Simulation summary

compound, space group, case, theory, remark, change in rigid work of separation per Ni atom relative to the pure crystal [eV], maximum traction under rigid separation (estimated at the r2SCAN peak-traction opening) [GPa], "relative change in peak traction compared with the pure crystal, estimated at the r2SCAN peak opening [%]"
Ru (ruthenium), "P63/mmc, #194", "cleavage along a (0001) plane doped with Ni at Ru sites, Ni coverage 3.95 atoms nm⁻² or 1 per 4 primitive 1×1 cells, no net cell charge, cleavage through a 2.13 Å interlayer gap", RPBE on rescaled r²SCAN geometries, not checked against measurements, -0.62, 32.7, -6.5